Computed values

crystal; symmetry; system; functional; remark; result
4H-carborundum; P63mc; chlorine-phosphorus pair (ClC–PSi), 4H polytype, charge -1, spin 1/2, on the hexagonal site of C and the quasi-cubic site of Si, about C1 symmetry, nucleus: Si with 4 C at 1.88 to 1.89 Å, 2.68 Å from the atom with the most spin; HSE06; -; "net spin on the atom (in its Voronoi cell) 0.059 electrons; net s spin on the atom (in its PAW sphere) 0.003 electrons; net p spin on the atom (in its PAW sphere) 0.002 electrons; net d spin on the atom (in its PAW sphere) 0.014 electrons"
Cu(100) (clean surface); -; ordered monolayer of the thiol C6HF5S (R-SH → RS* + ½ H2, R = pentafluorophenyl), 2.63 molecules per nm², 1 per cell; rev-vdW-DF2; "this kind of calculation missed its lab check; without the metal adatoms that real thiolates bind"; monolayer thickness (from the uncoated surface's top atom to the molecules', not counting H) 7.4 Å
an adlayer of atomic Ir on Ir(100); -; 1.19 nm² cell; rev-vdW-DF2; -; "work function (0.8 per nm²) 5.51 eV; mean Bader charge per adsorbate (0.8 per nm²) -0.08 e; work function (13.4 per nm²) 5.81 eV; mean Bader charge per adsorbate (13.4 per nm²) -0.06 e"
amorphous Nb2O5; -; reaction Nb-O + CH3OH → Nb-OCH3 + H-O of one molecule with one Nb-O bond, at one 2.05 Å bond picked for a low transition state, with the attacked Nb bonded to 6 O, and the leaving O to 2 Nb at an angle of 135° to the bond; transition-state theory on r²SCAN+rVV10; "not checked against measurements; a learned potential made the glass; may be several orders of magnitude too high; the search is unsure in glasses with a metal; the attacked bond doesn't fully break; no tunnelling or back reaction"; "log10 of the rate constant in s⁻¹ (once the molecule is beside the bond, 25 °C) -3.3; log10 of the rate per bond in s⁻¹ (in equilibrium with the gas at 1 bar, 25 °C) -3.3"
Ta(CH3O)4(NH3)* decomposition to Ta(CH3O)3(NH3)* and CH3O* over the N-terminated (10-11) facet of epsilon-TaN; -; -; rev-vdW-DF2; this method puts whole depositions too far uphill; reaction energy (each species adsorbed separately) -0.51 eV
the gas-phase dissociation Y(OAc)3 → Y(OAc)2 + OAc; -; -; B2GP-PLYP-D3(BJ)//ωB97X-D3(BJ); not checked against measurements; bond dissociation energy at 0 K 6.19 eV
(101)-oriented alpha-cristobalite SiO2 with a silanol number of 4.9 OH/nm2 (all single silanols); -; "reaction O-SiMe(NMe2)2* + H2O → O-SiMe(NMe2)(OH)* + HNMe2 (co-reactant's ligand exchange; following O-H* + SiMe(NMe2)3 → O-SiMe(NMe2)2* + HNMe2; the grafted Si is bonded to one O of the surface), 1.63 nm² cell"; rev-vdW-DF2//r²SCAN+rVV10; "not checked against measurements; includes a rearrangement after desorption; the by-product is still bonded"; desorption energy of the gaseous product -0.24 eV
wurtzite aluminium nitride; P63mc; germanium-vacancy pair (GeAl–VAl), charge +1, spin 3/2, about Cs symmetry, nucleus: Al with 4 N at 1.87 to 1.90 Å, 3.18 Å from the atom with the most spin, mean of 2 alike; HSE06; -; "quadrupole coupling eQVzz/h of ²⁷Al 3.93 MHz; field-gradient asymmetry η 0.12; net spin on the atom (in its Voronoi cell) 0.000 electrons; net s spin on the atom (in its PAW sphere) -0.003 electrons; net p spin on the atom (in its PAW sphere) -0.005 electrons; net d spin on the atom (in its PAW sphere) 0.004 electrons"
the gas-phase protolysis Cu(P(CH3)3)(acac) + HCl → Cu(P(CH3)3)Cl + Hacac; -; Hacac: acetylacetone (enol), acac: acetylacetonate; ωB97M-V//ωB97X-D3(BJ); this method missed its lab check on activation energies; activation enthalpy at 298 K (from separated reactants, singlet path) -36.5 kJ/mol
amorphous HfO2 with 6.7 OH groups/nm²; -; Ti atom (bonded to 4 F, and to 2 O of the surface) of intact adsorbed TiF4, coverage 0.84 per nm²; HSE06 ΔSCF on r²SCAN+rVV10 geometries; "its lab check passed, but had no case like this; one small patch, and a learned potential made the glass; partly dissociated, with a bond stretched by over 18%; its calibration, in a metal, may not carry over; a bond of the surface opens; less sure, as electrons probably drifted into a level that the hole pulls down; less sure for a transition metal in a compound"; core-level Ti 2p3/2 binding energy (from the vacuum level of the adsorbate-free surface, calibrated to one measured line) 464.23 eV
surface reaction CH3C(O)CHCCH2* → CH3CCHCCH2* + O* over η2-CuAl(001) (Al/Cu termination, b < c < a setting); -; -; rev-vdW-DF2; the surface itself rearranges; "C-O distance in the transition state (breaking bond) 2.17 Å; magnitude of the transition state's imaginary frequency (rigid slab) 336 cm-1; net Bader charge on the adsorbate in the transition state -3.20 e; zero-point correction to the forward barrier -0.11 eV"
RuSi; Pm-3m; Cr migration by the vacancy mechanism, on Ru's site, paired with a vacancy of Ru; RPBE on r²SCAN geometries; "not checked against measurements; may not be converged with the cell's size"; solute-vacancy binding energy (positive if they attract) -0.18 eV